DFT results

At the r2SCAN level, HfTiGe [P4/nbm] (2 + 2 superlattice) (remark: doubtful: the average over energy may be far from the value at the Fermi level itself, and can even change the other way) shows an average DOS within approximately ±0.4 eV of the Fermi level of 0.470 states/eV per atom.